{"compound": "MgSc2HfO6", "space_group": "#146", "method": "mBEEF", "remark": "doubtful", "directionally averaged hole effective mass (harmonic mean) [m0]": 4.239}